Computed values

An In atom (bonded to 6 O; 2.84 Å from the defect) at an O vacancy holding two H (charge +2; as one H on metal and a hydroxyl; the missing O was bonded to 3 In; nearest metals In at 1.9 Å, In at 2.2 Å, In at 2.7 Å, In at 3.1 Å and In at 3.3 Å) in amorphous In-Zn oxide (In:Zn = 5:1) was studied in r2SCAN meta-GGA (remark: not checked against measurements; a learned potential made the glass; without the cell's charged background, about 0.2 eV higher per unit of positive charge; with the core hole its sign may differ), where its initial-state In 1s core-level binding energy shift relative to the In average in the defect-free film equals -0.14 eV and its initial-state chemical shift of the In 1s XPS binding energy from the same atom's defect-free value equals 0.09 eV. An In atom (bonded to 6 O; 3.90 Å from the defect) at interstitial H (charge -1; as H on metal; nearest metals In at 1.9 Å, In at 2.0 Å, In at 2.8 Å, In at 3.3 Å and In at 3.6 Å) in In2O3 with an amorphous structure was studied in r2SCAN meta-GGA (remark: not checked against measurements; a learned potential made the glass; usually not the lowest form at this charge; without the cell's charged background, about 0.2 eV higher per unit of positive charge; with the core hole its sign may differ), where its initial-state In 1s core-level binding energy shift relative to the In average in the defect-free film equals -0.06 eV and its initial-state chemical shift of the In 1s XPS binding energy from the same atom's defect-free value equals -0.09 eV.